Task: estimate the r²SCAN shifted to the HSE06 gap result for LaMoO4F (P21/c).
Answer: photon energy hν at the 1 per micron onset of direct absorption 5.55 eV, computed energy difference ΔE (absorption onset minus band gap) 0.09 eV, photon energy hν at the 10 per micron onset of direct absorption 5.60 eV, direct absorption coefficient at 589 nm 0.00 per μm and ideal PCE at 0.5 μm absorber thickness (direct transitions only) 0.0 %

Task: estimate the r²SCAN shifted to the HSE06 gap result for Ba₆Sc₂Ga₄O₁₅ (P2/c).
Answer: photon energy hν at the 1 per micron onset of direct absorption 5.21 eV, computed energy difference ΔE (absorption onset minus band gap) 0.07 eV, photon energy hν at the 10 per micron onset of direct absorption 6.18 eV, direct absorption coefficient at 589 nm 0.00 per μm and ideal PCE at 0.5 μm absorber thickness (direct transitions only) 0.0 %